First-principles data

[PBEsol on r²SCAN+rVV10 geometries] (Sr, Zr) co-substituted perovskite CaTiO3 (6 Sr on Ca sites and 6 Zr on Ti sites per 8 formula units), single quasirandom supercell with P1 symmetry at zero stress, pseudocubic axes a, b, c from shortest to longest (remark: not checked against measurements): mean Ca Born charge Z* parallel to a = 2.51 e, average Born effective charge of Ca along the b axis = 2.50 e, ⟨Z*cc⟩ of Ca = 2.50 e, mean Sr Born charge Z* parallel to a = 2.47 e, average Born effective charge of Sr along the b axis = 2.49 e, ⟨Z*cc⟩ of Sr = 2.58 e
[PBEsol on r²SCAN+rVV10 geometries] B1 BaO with 2 substitutional Ca on the Ba sublattice per 16-formula-unit supercell, one quasi-random cell, stress-free, space group Fmmm, pseudocubic axes a ≤ b ≤ c (remark: not checked against measurements; its symmetry isn't settled): mean Ca Born charge Z* parallel to a = 2.37 e, average Born effective charge of Ca along the b axis = 2.33 e, ⟨Z*cc⟩ of Ca = 2.33 e, mean Ba Born charge Z* parallel to a = 2.77 e, average Born effective charge of Ba along the b axis = 2.78 e, ⟨Z*cc⟩ of Ba = 2.78 e
[PBEsol on r²SCAN+rVV10 geometries] perovskite-phase CaTiO3 with Cd occupying 1 of the Ca sites in 8 formula units, no residual stress, S.G. Pm, a ≤ b ≤ c in the pseudocubic frame (remark: not checked against measurements): mean Ca Born charge Z* parallel to a = 2.42 e, average Born effective charge of Ca along the b axis = 2.44 e, ⟨Z*cc⟩ of Ca = 2.48 e, mean Cd Born charge Z* parallel to a = 2.51 e, average Born effective charge of Cd along the b axis = 2.68 e, ⟨Z*cc⟩ of Cd = 2.36 e